{"formula": "PbInPtLi", "sg": "F-43m", "xc": "PET-OMat-S (machine-learned potential)", "lowest optical phonon frequency at Γ (imaginary shown as negative) [cm⁻¹]": 68.74}
{"formula": "AuLi2Ge", "sg": "F-43m", "xc": "PET-MAD-S 1.6 (machine-learned potential)", "lowest optical phonon frequency at Γ (imaginary shown as negative) [cm⁻¹]": 125.3}
{"formula": "TiSiO4", "sg": "Cmmm", "xc": "LDA", "lowest optical phonon frequency at Γ (imaginary shown as negative) [cm⁻¹]": 124.4}
{"formula": "RhMo", "sg": "R-3m", "case": "(0001) plane strained biaxially by +2%, remaining dimensions unchanged", "xc": "PBE", "lowest optical phonon frequency at Γ (imaginary shown as negative) [cm⁻¹]": 97.30}